First-principles data

Within DFT (LDA), hexagonal HfPdSi (No. 189) is found to have a density of states N(E) averaged over approximately E_F ± 0.2 eV of 0.383 states/eV per atom. tetragonal Co3Ir3Ni2Si4 (No. 121) was studied in DFT (LDA), where its density of states N(E) averaged over approximately E_F ± 0.4 eV equals 0.849 states/eV per atom and its ΔE_mix vs. P-4m2 Ir3NiSi2 and P-4m2 Co3NiSi2 equals 28.10 meV atom⁻¹. Within r²SCAN+SOC, monoclinic CaAuLi (No. 8) is found to have a density of states N(E) averaged over approximately E_F ± 0.4 eV of 0.450 states/eV per atom. When unstrained Cu2ZnSnSe4 (kesterite, I-4) is measured, the band gap is 1.0 eV (approximate value). Within r²SCAN+D3(BJ), kesterite CZTSe (+4.5% shear deformation between [110] and [001]) (remark: doubtful: the gap is so narrow that the bands may be crossed or inverted) is found to have a calculated band-gap energy of 0.08 eV. tetragonal Cs2CdCl3I (No. 107) (with the lattice vectors of Cs2PbCl3I) was studied in TASK, where its calculated lowest direct bandgap equals 4.310 eV. Within rev-vdW-DF2, hexagonal molybdenum mononitride (MoN) (No. 194) is found to have a density of states N(E) averaged over approximately E_F ± 0.2 eV of 0.386 states/eV per atom. Within DFT-r2SCAN, cubic MnSi4 (No. 229) is found to have a magnetic moment per atom of 0.36 Bohr magnetons per atom. Within HISS+SOC, cubic LaNiBi (No. 216) is found to have an electron effective mass m* of 0.42 m0. Within DFT-r2SCAN, triclinic InGaAlBAsN3 (No. 1) is found to have a formation energy of -0.32 eV atom⁻¹. Fe3Co4Ge (P4/mmm) (at 8 GPa) was studied in DFT-PBEsol (remark: without LO-TO splitting), where its maximum zone-center phonon frequency (no LO-TO splitting) equals 326 cm⁻¹. Within DFT-r2SCAN, rhombohedral InGa4P4Sb (No. 160) (+2.25% shear deformation between [11-20] and [1-100]) (remark: without LO-TO splitting) is found to have a maximum zone-center phonon frequency (no LO-TO splitting) of 375 cm⁻¹. Within DFT-r2SCAN, AuAlS2 (C2/c) (-1.5% biaxial strain in the (001) plane) is found to have a unit-cell parameter a of 14.29 Å, a b-axis lattice constant of 3.501 Å, a c-axis lattice parameter of 6.195 Å, a calculated density of 6.399 g cm⁻³, a nearest-neighbor distance averaged over all atoms of 2.327 Å and a d_min(Al–first shell) of 2.356 Å.